DFT results

[PBEsol] hexagonal PrAu3Tl2 (space group P6_3/mmc) (remark: 4f levels left out): calculated E_gap = 0.00 eV
[HSE06] rhombohedral NaSi3As (space group R3m): calculated E_gap = 0.82 eV
[r2SCAN] trigonal Sc6N7 (space group P-3m1): calculated E_gap = 0.00 eV
[r2SCAN+rVV10] orthorhombic Ag2Ru3Te6S (space group Pmn2_1): calculated E_gap = 0.00 eV
[r2SCAN] triclinic K3NaMgP14 (space group P1), nonmagnetic calculation: calculated E_gap = 2.47 eV
[G0W0 with spin-orbit coupling] tetragonal Sr8As5Br (space group I-4): calculated E_gap = 2.19 eV
[r2SCAN] rhombohedral MgTi3N4 (space group R-3m): calculated E_gap = 0.00 eV
[r2SCAN] Fe3Al4Si (space group P4/mmm): calculated E_gap = 0.09 eV